Computed values

We ran transition-state theory on r²SCAN+rVV10 on the reaction Mo(CO)6 → Mo(CO)5* + CO* at a full inhibitor layer of aniline (bound by aniline → C6H6N* + ½ H2; 4.5 per nm²), less one molecule per cell, on clean (100) surface of TiN (1.78 nm² periodic slab, gas held at 10 Pa) (remark: not checked against measurements; its electronic state is in doubt; the product can fall back, so it assumes a further step that takes 1 s; with estimated vibrations) and found that its log10 of the net rate per site in s⁻¹, ignoring competing reactions (150 °C) is -19.1, its log10 of the net rate per site in s⁻¹, ignoring competing reactions (250 °C) is -18.5 and its log10 of the net rate per site in s⁻¹, ignoring competing reactions (350 °C) is -18.0. When the reaction O-[C10H23Si]* + Hf(NMe2)4 → O-Hf(NMe2)3* + [C10H23Si]NMe2 (Hf(NMe2)4 = tetrakis(dimethylamido)hafnium) at a full inhibitor layer of (dimethylamino)dimethyl(octyl)silane (bound by SiMe2(nOct)(NMe2) + H* → SiC10H23* + C2H7N; 2.8 per nm²) on amorphous SiO2 with 4.1 OH per nm² (1.45 nm² cell, gas at 10 Pa) is calculated with transition-state theory on HSE06-D3(BJ)//r²SCAN+rVV10 (remark: not checked against measurements; one patch of a glass that a learned potential made; the slab has a lower form; with estimated vibrations), the log10 of the net rate per site in s⁻¹, ignoring competing reactions (150 °C) is -31.9, the log10 of the net rate per site in s⁻¹, ignoring competing reactions (250 °C) is -26.8 and the log10 of the net rate per site in s⁻¹, ignoring competing reactions (350 °C) is -23.4. We ran transition-state theory on ωB97M-V//r²SCAN+rVV10 on the reaction [C2H2N3]* + HfCp(NMe2)3 → NMe2* + [C2H2N3]Hf(C5H5)(NMe2)2* (HfCp(NMe2)3 = (cyclopentadienyl)tris(dimethylamido)hafnium) at a full inhibitor layer of 1,2,4-triazole (bound by triazole + OH* → C2H2N3* + H2O; 4.2 per nm²) on amorphous HfO₂ with 6.7 OH per 100 Å² of surface (1.19 nm² periodic slab, gas held at 10 Pa) (remark: not checked against measurements; an unconfirmed saddle; one patch of a glass that a learned potential made; the product can fall back, so it assumes a further step that takes 1 s; with estimated vibrations) and found that its log10 of the net rate per site in s⁻¹, ignoring competing reactions (150 °C) is -18.0, its log10 of the net rate per site in s⁻¹, ignoring competing reactions (250 °C) is -15.9 and its log10 of the net rate per site in s⁻¹, ignoring competing reactions (350 °C) is -15.4. When the reaction C8H18O3P* + H2O → OctPO3H2 + OH* at a full inhibitor layer of octylphosphonic acid (bound by OctPO3H2 → PC8H18O3* + ½ H2; 5.4 per nm²) on clean W(110) (1.48 nm² periodic slab, gas held at 10 Pa) is calculated with transition-state theory on rev-vdW-DF2//r²SCAN+rVV10 (remark: r2SCAN+rVV10 missed its lab check on layers' densities and losses; the loss may only thin the layer; with estimated vibrations), the log10 of the net rate per site in s⁻¹, ignoring competing reactions (150 °C) is -12.5, the log10 of the net rate per site in s⁻¹, ignoring competing reactions (250 °C) is -7.9, the log10 of the net rate per site in s⁻¹, ignoring competing reactions (350 °C) is -4.8 and the log10 of the net rate per site in s⁻¹, ignoring competing reactions (450 °C) is -2.5. When the reaction Ru(chd)(CO)3 → Ru(CO)3* + chd* (Ru(chd)(CO)3 = tricarbonyl(1,3-cyclohexadiene)ruthenium) at a full inhibitor layer of 3-hexyne (bound by hexyne → C6H9* + ½ H2; 2.7 per nm²), less one molecule per cell, on clean Cu(111) (1.48 nm² periodic slab, gas held at 10 Pa) is calculated with transition-state theory on rev-vdW-DF2//r²SCAN+rVV10 (remark: not checked against measurements; a by-product's leaving isn't counted; from a constrained structure, not a true saddle; the inhibitors move aside, over an unknown barrier; the product can fall back, so it assumes a further step that takes 1 s; the top may be a constrained point on the way into the layer; with estimated vibrations), the log10 of the net rate per site in s⁻¹, ignoring competing reactions (150 °C) is -5.0, the log10 of the net rate per site in s⁻¹, ignoring competing reactions (250 °C) is -6.5 and the log10 of the net rate per site in s⁻¹, ignoring competing reactions (350 °C) is -7.5. We ran transition-state theory on HSE06-D3(BJ)//r²SCAN+rVV10 on the reaction Ru(C5H5)(CO)2* + H2 → RuH(C5H5)(CO)2* + H* (with that H on an atom that held the fragment) on β-Si3N4(0001) with 6.0 OH and 6.0 NH per nm², carrying the product of O-H* + RuCpEt(CO)2 → O-Ru(C5H5)(CO)2* + C2H6 (1.50 nm² periodic slab, gas held at 10 Pa) (remark: not checked against measurements; a by-product's leaving isn't counted; a product has no bond to the surface, and might desorb; other bonds change too; the slab has a lower form) and found that its log10 of the net rate per site in s⁻¹, ignoring competing reactions (150 °C) is -13.7, its log10 of the net rate per site in s⁻¹, ignoring competing reactions (250 °C) is -10.4, its log10 of the net rate per site in s⁻¹, ignoring competing reactions (350 °C) is -8.2 and its log10 of the net rate per site in s⁻¹, ignoring competing reactions (450 °C) is -6.6. When the reaction Ru(EtCp)2 → C14H17Ru* + H* (by C-H scission, with the H going to the surface's O; Ru(EtCp)2 = bis(ethylcyclopentadienyl)ruthenium) at a full inhibitor layer of aniline (bound by aniline → C6H6N* + ½ H2; 4.0 per nm²) on Ru(0001), with a quarter layer of O in hcp hollows (2×2) (1.76 nm² cell, gas at 10 Pa) is calculated with transition-state theory on r²SCAN+rVV10 (remark: not checked against measurements; the inhibitors move aside, over an unknown barrier; the product can fall back, so it assumes a further step that takes 1 s; with estimated vibrations), the log10 of the net rate per site in s⁻¹, ignoring competing reactions (150 °C) is -28.4, the log10 of the net rate per site in s⁻¹, ignoring competing reactions (250 °C) is -25.6 and the log10 of the net rate per site in s⁻¹, ignoring competing reactions (350 °C) is -23.8. We ran transition-state theory on rev-vdW-DF2//r²SCAN+rVV10 on the reaction MoOCl3* + H2 → MoHOCl2* + HCl on amorphous MoO3 with 4.1 OH per nm² (a model of molybdenum's native oxide), carrying the product of MoOCl4 → MoOCl3* + Cl* (1.46 nm² periodic slab, gas held at 10 Pa) (remark: not checked against measurements; a higher saddle may lie on the way; a lower path may exist; one patch of a glass that a learned potential made; the precursor's own reaction is doubtful) and found that its log10 of the net rate per site in s⁻¹, ignoring competing reactions (150 °C) is -14.1, its log10 of the net rate per site in s⁻¹, ignoring competing reactions (250 °C) is -10.9, its log10 of the net rate per site in s⁻¹, ignoring competing reactions (350 °C) is -8.8 and its log10 of the net rate per site in s⁻¹, ignoring competing reactions (450 °C) is -7.2.